DFT results

Q: What does r2SCAN meta-GGA give for La5Sc [P-62m, no. 189]?
A: The plasma frequency is 2.38 eV, the rms electron group velocity at EF is 2.03 ×10⁵ m/s, the product of resistivity and mean free path is 19.1 ×10⁻¹⁶ Ω m², the minimum plasma frequency is 2.14 eV, the maximum plasma energy ħω_p is 2.49 eV and the ρλ along the most favorable axis is 18.0 ×10⁻¹⁶ Ω m².

Q: What does r2SCAN meta-GGA give for Y3Ag2Ga3 [Cmcm]?
A: The real relative permittivity (n² − k²) at 633 nm is -3.3 and the imaginary part of the dielectric constant at a wavelength of 633 nm is 13.